First-principles data

Task: estimate the HSE06 result for a N atom occupying an O lattice site in baddeleyite-type hafnium(IV) oxide (charge +2, spin 1/2, on the O site with 3 Hf at a mean 2.08 Å, about C1 symmetry, nucleus: Hf with 6 O at 2.03 to 2.28 Å and 1 N at 2.14 Å, 2.14 Å from the atom with the most spin) (remark: the isotropic part lacks core polarization).
Answer: isotropic ¹⁷⁷Hf hyperfine coupling a -10.0 MHz and axial ¹⁷⁷Hf hyperfine coupling b (A∥ = a + 2b) 0.90 MHz